First-principles data

compound, space group, functional, result
C3H20N4Te10, Fmm2, rVV10, effective mass of electrons 0.91 m_0
K2CAs2, I4/mmm, SCAN0, calculated E_g^dir 2.950 eV; median photon energy hν for optical transitions 4.297 eV